Computed values

[one-shot HSE06 on r2SCAN+rVV10 orbitals and geometries] unsupported 6-cation-layer ZrO2 (001) slab cleaved from the monoclinic P21/c phase, 2×1 cell, bare, 1 Mg and 1 V_O per 54 Å² cell with Mg substituted for Zr, dopants in the outermost cation layer (remark: not checked against measurements): energy of solution of Mg from B1 MgO, releasing monoclinic ZrO2 = 0.094 eV per Mg